Simulation summary

Task: estimate the DFT-LDA result for ScVSe2Te2 in P-6m2, no. 187.
Answer: DOS near E<sub>F</sub> (about ±0.4 eV) 0.606 states/eV per atom, spin polarization near E<sub>F</sub> -11.21 % and maximum spin magnetic moment on a single atom 1.001 μ_B

Q: What does DFT (PBEsol) give for a F<sub>O</sub> center (next to 1 Nb and 2 V) in VNbO<sub>4</sub> in Imm2 (25% F substitution)?
A: The net spin magnetization integrated over the cell is 2.986 μ_B and the maximum spin magnetic moment on a single atom is 2.254 μ_B.